We ran TM on Ta3NbIr5 [Imm2, no. 44] (remark: doubtful: it includes the strain energy of another functional's geometry) and found that its mixing energy relative to Ta4Ir5 and Nb4Ir5 in the I4/mmm structure is -0.350 meV/atom.